Q: What does DFT-PBEsol give for AlIn4Y3N8 (space group C222) (+4.5% [100] uniaxial strain)?
A: The maximum first-shell bond length around aluminum is 2.329 Å and the mean transverse normal strain is -0.971 %.

Q: What does DFT (r2SCAN) give for Sc4AlN5 (space group Immm) (+3% biaxial strain in the (001) plane)?
A: The maximum first-shell bond length around aluminum is 2.297 Å and the εzz (z normal to the (001) plane) is -1.135 %.

Q: What does DFT-PBE give for AlCu2Sb (space group Pmn2_1) (+1.5% [001] uniaxial strain)?
A: The maximum first-shell bond length around aluminum is 2.645 Å and the mean transverse normal strain is -0.725 %.

Task: estimate the DFT-PBEsol result for Ga3AlN2Sb2 (space group Cm) (at 3 GPa).
Answer: maximum first-shell bond length around aluminum 1.922 Å and relative change in volume ΔV/V0 -6.362 %

Task: estimate the DFT (r2SCAN) result for ScAlO3 (space group Cm) (-0.8% uniaxial strain along [100]).
Answer: maximum first-shell bond length around aluminum 2.039 Å and mean transverse normal strain 0.225 %

Q: What does DFT-PBE give for InAlAsN (space group Pmm2) (-0.75% biaxial strain in the (001) plane)?
A: The maximum first-shell bond length around aluminum is 1.901 Å and the εzz (z normal to the (001) plane) is 0.770 %.

Task: estimate the DFT-PBE result for InAlPAs (space group Pmm2) (at 0.5 GPa).
Answer: maximum first-shell bond length around aluminum 2.478 Å and relative change in volume ΔV/V0 -0.768 %

Q: What does DFT-PBEsol give for TiTaAl4 (space group Imma) (+3% uniaxial strain along [010])?
A: The maximum first-shell bond length around aluminum is 2.938 Å and the mean transverse normal strain is -0.817 %.

Q: What does rev-vdW-DF2 give for AlCuSe2 (space group Amm2) (biaxially strained by +2% in the (001) plane)?
A: The maximum first-shell bond length around aluminum is 2.650 Å and the εzz (z normal to the (001) plane) is -1.222 %.

Task: estimate the DFT-PBE result for In5AlN4P2 (space group Cm) (+2.4% uniaxial strain along [100]).
Answer: maximum first-shell bond length around aluminum 2.043 Å and mean transverse normal strain -0.684 %

Q: What does DFT-PBEsol give for Al2PAs (space group Pmn2_1) (biaxially strained by -0.8% in the (001) plane)?
A: The maximum first-shell bond length around aluminum is 2.450 Å and the εzz (z normal to the (001) plane) is 0.418 %.

Q: What does DFT-PBEsol give for CuAl (space group P2_1/m) (biaxially strained by +1% in the (010) plane)?
A: The maximum first-shell bond length around aluminum is 2.968 Å and the εzz (z normal to the (010) plane) is -0.826 %.

Q: What does DFT-PBE give for theta-Al2O3 (space group C2/m) (+1.5% uniaxial strain along [010])?
A: The maximum first-shell bond length around aluminum is 2.042 Å and the mean transverse normal strain is -0.335 %.

Q: What does DFT-PBEsol give for Al3GaAsSb3 (space group Cm) (biaxially strained by +2% in the (100) plane)?
A: The maximum first-shell bond length around aluminum is 2.746 Å and the εzz (z normal to the (100) plane) is -1.065 %.

Task: estimate the DFT-PBE result for La2YAl3O9 (space group Cmmm) (+1% biaxial strain in the (001) plane).
Answer: maximum first-shell bond length around aluminum 1.927 Å and εzz (z normal to the (001) plane) -0.712 %

Task: estimate the DFT-PBE result for GaAlSb2 (space group Cm) (-1% biaxial strain in the (001) plane).
Answer: maximum first-shell bond length around aluminum 2.921 Å and εzz (z normal to the (001) plane) 0.758 %

Task: estimate the DFT-PBE result for ZrAl2SrO6 (space group Imm2) (biaxially strained by +0.8% in the (001) plane).
Answer: maximum first-shell bond length around aluminum 2.093 Å and εzz (z normal to the (001) plane) -0.435 %

Task: estimate the DFT (r2SCAN) result for Al6Cu2Ir (space group P2/m) (at 4 GPa).
Answer: maximum first-shell bond length around aluminum 2.968 Å and relative change in volume ΔV/V0 -3.159 %

Task: estimate the PBE+D3(BJ) result for Ga2AlB3N6 (space group Amm2) (at 1.5 GPa).
Answer: maximum first-shell bond length around aluminum 1.717 Å and relative change in volume ΔV/V0 -4.347 %

Task: estimate the DFT-PBE result for Al3GaZn6O12 (space group Cm) (-1% [001] uniaxial strain).
Answer: maximum first-shell bond length around aluminum 2.054 Å and mean transverse normal strain 0.368 %

Q: What does DFT-PBEsol give for AlGa3N4 (space group Pm) (at 16 GPa)?
A: The maximum first-shell bond length around aluminum is 1.859 Å and the relative change in volume ΔV/V0 is -6.815 %.

Q: What does DFT (LDA) give for Al2NAs (space group Pmn21) (+2% uniaxial strain along [100])?
A: The maximum first-shell bond length around aluminum is 1.992 Å and the mean transverse normal strain is -0.556 %.

Task: estimate the DFT-PBEsol result for Sc2GaAlO6 (space group Cm) (+1.5% uniaxial strain along [100]).
Answer: maximum first-shell bond length around aluminum 2.017 Å and mean transverse normal strain -0.420 %

Q: What does DFT-PBE give for AlGa2InO6 (space group Cm) (biaxially strained by +0.8% in the (001) plane)?
A: The maximum first-shell bond length around aluminum is 1.851 Å and the εzz (z normal to the (001) plane) is -0.574 %.

Task: estimate the DFT-PBE result for AlCo2CuO4 (space group C2/m) (biaxially strained by +1% in the (001) plane).
Answer: maximum first-shell bond length around aluminum 1.885 Å and εzz (z normal to the (001) plane) -0.944 %

Q: What does DFT-PBE give for AlGa3O6 (space group Cm) (-3.6% [010] uniaxial strain)?
A: The maximum first-shell bond length around aluminum is 1.824 Å and the mean transverse normal strain is 1.009 %.

Q: What does DFT-PBE give for AlIn2AsSb2 (space group Pm) (biaxially strained by -0.5% in the (010) plane)?
A: The maximum first-shell bond length around aluminum is 2.716 Å and the εzz (z normal to the (010) plane) is 0.328 %.

Task: estimate the DFT-PBEsol result for Al4CuRu (space group P2_1/m) (+1.5% [001] uniaxial strain).
Answer: maximum first-shell bond length around aluminum 3.117 Å

Q: What does DFT-PBE give for AlPO4 (space group P2_1) (biaxially strained by -1.5% in the (010) plane)?
A: The maximum first-shell bond length around aluminum is 1.757 Å and the εzz (z normal to the (010) plane) is 0.131 %.

Task: estimate the DFT (r2SCAN) result for AlScYN3 (space group Cm) (+2% [010] uniaxial strain).
Answer: maximum first-shell bond length around aluminum 2.220 Å and mean transverse normal strain -0.537 %

Task: estimate the DFT-PBE result for AlGa2ScN4 (space group Pm) (+1% [010] uniaxial strain).
Answer: maximum first-shell bond length around aluminum 1.958 Å and mean transverse normal strain -0.267 %

Task: estimate the DFT-PBEsol result for CdAl2Se2Te2 (space group C2) (+3% biaxial strain in the (001) plane).
Answer: maximum first-shell bond length around aluminum 2.645 Å and εzz (z normal to the (001) plane) -1.826 %